Computed values

Mn6C3Sb2 (space group P42/m), face: (2 1 1) by r²SCAN => contribution of {211} to the surface area of the equilibrium crystal shape (ECS) 0.0 %